Computed values

amorphous Zr0.7Y0.3O1.85 on GaN
functional: dielectric-dependent PBE0
remark: a learned potential made the glass
calculated band-gap energy of the gate insulator: 5.777 eV

CuGaSe2(110) (I-42d) deposited on AlP(110) (F-43m)
functional: r²SCAN+rVV10
interfacial separation energy per unit area: 1.70 J/m²
d_min across the interface: 2.21 Å
interface dipole potential step: -0.03 eV

Au(001) on ZnO(10−10) (wurtzite structure)
functional: r²SCAN+rVV10
interfacial separation: 2.11 Å

NbN(10-10) (P-6m2) deposited on BaZnF4(010) (Cmc21)
functional: r²SCAN+rVV10
minimum atom–atom distance between film and substrate: 2.43 Å
interface dipole barrier: 0.96 eV

film of WSi2 on CdSe(0001)
functional: r²SCAN with HSE06 band edges
remark: this method failed a lab check: a barrier's change between two contacts on one III–V crystal; this method failed a lab check: a barrier's change between two nitrides or other such compounds on Si or Ge
n-type Schottky barrier: -0.46 eV
p-type Schottky barrier: 1.88 eV

P42/mnm TiO2(100) on R3c LiTaO3(11-20)
functional: r²SCAN+rVV10 with HSE06 band edges
hole barrier from the film into the substrate: 1.02 eV
electron barrier from the substrate into the film: -0.85 eV

Pd(111) on Sn-terminated CaSnO3(010) (orthorhombic perovskite structure)
functional: r²SCAN+rVV10
remark: this method failed a lab check: a work of adhesion's change between two substrates
interfacial cleavage energy: 1.89 J/m²
work of adhesion Wad (at most 2γ_metal): 1.89 J/m²
contact angle θ: 90 degrees

palladium substitution for cobalt at the CoSi2(001)/Si0.5Ge0.5(001) interface, 1.62×10¹⁴ atoms/cm²
functional: DFT-HSE06
remark: the contact is strongly strained; an idealized interface; the same calculation in r2SCAN failed its lab check
E_seg (relative to bulk CoSi2): 0.23 eV

SrTiO3/CaHf0.75Ti0.25O3 on SrTiO3(001)
functional: a dielectric-dependent hybrid with spin–orbit coupling
remark: this method failed a lab check: barrier for electrons
electron barrier from the first layer into the second layer: 1.101 eV

SrPd2(111) (Fd-3m) deposited on Si2N2O(100) (Cmc21)
functional: r²SCAN+rVV10
minimum atom–atom distance between film and substrate: 2.40 Å

film of Zr2Si on GaAs(110)
functional: r²SCAN with HSE06 band edges
remark: this method failed its lab check
n-type Schottky barrier: 0.42 eV
p-type Schottky barrier: 0.80 eV

film of Al on AlGaN2(10-10)
functional: r²SCAN with HSE06 band edges
remark: this method failed its lab check
n-type Schottky barrier: 0.85 eV
p-type Schottky barrier: 3.33 eV